[r²SCAN+rVV10] polar o-ZrO₂ with 6.25% of the cations replaced by Ge, (001)-oriented film at -3% epitaxial strain, biaxial, one Zr₃₀Ge₂O₆₄ special quasirandom structure, uniform switching in which polar layers become spacers and vice versa: V‡ per cation site = 32.42 Å3, theoretical bandgap energy (at the transition state) = 4.36 eV
[r²SCAN+rVV10] Sc-doped wurtzite ZnO with Sc on 4.17% of cation sites and charge-compensating vacancies on 2.08% of cation sites, 0 GPa, one Zn₄₅Sc₂O₄₈ quasirandom supercell, lowest of the unconstrained ferroelectric switching paths found, 48 formula units: V‡ per cation site = 24.02 Å3, c/a ratio in the transition-state geometry = 1.597, theoretical bandgap energy (at the transition state) = 1.33 eV
[r²SCAN+rVV10] polar orthorhombic (space group No. 29) HfO₂ co-substituted with Y (3.12% of cation sites) and Sc (3.12% of cation sites) plus compensating O-site vacancies (1.56% of O sites), σ = 0, single SQS configuration, Hf₃₀YScO₆₃: crystal volume per cation-sublattice site = 33.34 Å3, mean polar off-site displacement of the anion sublattice from fluorite = 0.273 Å
[r²SCAN+rVV10] polar orthorhombic ZrO₂ (space group Pca2_1) with compensating V_O on 1.56% of O sites and La on 6.25% of cation sites, the dopants filling adjacent cation planes normal to the b axis in turn, Zr₃₀La₂O₆₃ supercell, zero stress: crystal volume per cation-sublattice site = 34.55 Å3, mean polar off-site displacement of the anion sublattice from fluorite = 0.275 Å
[r²SCAN+rVV10] polar o-Hf₀.₅Zr₀.₅O₂ with 6.25% of the cations replaced by Ti, (111) film, -2% biaxial strain, one Hf₁₅Zr₁₅Ti₂O₆₄ SQS: crystal volume per cation-sublattice site = 32.41 Å3, mean polar off-site displacement of the anion sublattice from fluorite = 0.301 Å, in-plane film stress, averaged over the two in-plane directions (tensile > 0) = -8.6 GPa
[r²SCAN+rVV10] wurtzite GaN with Mg on 2.08% of the cation sites and O on 2.08% of the anion sites, stress-free, single Ga₄₇MgN₄₇O special quasirandom structure, collective polarization reversal through the hexagonal-BN-like intermediate: V‡ per cation site = 22.21 Å3, c/a ratio in the transition-state geometry = 1.421, theoretical bandgap energy (at the transition state) = 1.90 eV
[r²SCAN+rVV10] polar orthorhombic (Pca21) Hf0.5Zr0.5O2 with Sr on 3.12% of the cation sites and compensating vacancies on 1.56% of the O sites, (111) film at +2% biaxial strain, one quasi-random Zr16Hf15SrO63 cell: crystal volume per cation-sublattice site = 34.53 Å3, mean polar off-site displacement of the anion sublattice from fluorite = 0.260 Å, in-plane film stress, averaged over the two in-plane directions (tensile > 0) = 6.3 GPa
[r²SCAN+rVV10] polar orthorhombic (Pca21) ZrO2 with Mn on 3.12% of the cation sites and compensating vacancies on 1.56% of the O sites, stress-free, one quasi-random Zr31MnO63 cell, uniform polarization reversal with oxygen crossing the cation planes, through Pbcm: V‡ per cation site = 33.15 Å3, theoretical bandgap energy (at the transition state) = 2.08 eV
[r²SCAN+rVV10] Y/Nb co-doped tetragonal HfO₂ (P42/nmc) with 6.25% Y and 6.25% Nb on the cation sites, σ = 0, single SQS configuration, Hf₂₈Y₂Nb₂O₆₄: crystal volume per cation-sublattice site = 33.33 Å3
[r²SCAN+rVV10] polar Pca2₁ phase of ZrO₂ with 3.12 cat.% Ba and compensating vacancies on 1.56% of O sites, -2% biaxially strained (001) film, disorder represented by a single Zr₃₁BaO₆₃ SQS, concerted polarization flip via Pbcm as the oxygens pass between cations from one side of their plane to the other: V‡ per cation site = 33.10 Å3, theoretical bandgap energy (at the transition state) = 3.89 eV
[r²SCAN+rVV10] Y-doped wurtzite Zn₀.₆₇Mg₀.₃₃O with Y on 4.17% of cation sites and charge-compensating vacancies on 2.08% of cation sites, stress-free, single Zn₂₉Mg₁₆Y₂O₄₈ special quasirandom structure, collective polarization reversal through the hexagonal-BN-like intermediate: V‡ per cation site = 22.97 Å3, c/a ratio in the transition-state geometry = 1.336, theoretical bandgap energy (at the transition state) = 2.09 eV
[r²SCAN+rVV10] polar orthorhombic (Pca21) Hf0.5Zr0.5O2 with Y on 6.25% of the cation sites, Ce on 3.12% of the cation sites and compensating vacancies on 1.56% of the O sites, stress-free, one quasi-random Zr15Hf14Y2CeO63 cell, lowest unconstrained path found for polarization reversal in 32 formula units: V‡ per cation site = 34.09 Å3, theoretical bandgap energy (at the transition state) = 2.21 eV
[r²SCAN+rVV10] tetragonal (P42/nmc) ZrO2 with Ce on 37.5% of the cation sites, stress-free, one quasi-random Zr20Ce12O64 cell: crystal volume per cation-sublattice site = 35.99 Å3
[r²SCAN+rVV10] wurtzite GaN with B on 4.17% of the cation sites, (0001) film at -3% biaxial strain, one quasi-random Ga46B2N48 cell, lowest unconstrained path found for polarization reversal in 48 formula units: V‡ per cation site = 21.60 Å3, c/a ratio in the transition-state geometry = 1.748, theoretical bandgap energy (at the transition state) = 2.56 eV
[r²SCAN+rVV10] polar Pca2₁ phase of HfO₂ with 6.25 cat.% Al and compensating vacancies on 1.56% of O sites, +1% biaxially strained (001) film, disorder represented by a single Hf₃₀Al₂O₆₃ SQS, concerted polarization flip via Pbcm as the oxygens pass between cations from one side of their plane to the other: V‡ per cation site = 32.48 Å3, theoretical bandgap energy (at the transition state) = 4.00 eV
[r²SCAN+rVV10] polar orthorhombic ZrO₂ (space group Pca2_1) with 6.25% of the cations replaced by Ga and 6.25% by Ta, unstressed, a single quasi-random Zr₂₈Ga₂Ta₂O₆₄ supercell, uniform P reversal in which polar and spacer layers trade places (remark: the band's highest image may be no saddle; another path to the same state is lower): V‡ per cation site = 36.05 Å3, theoretical bandgap energy (at the transition state) = 4.60 eV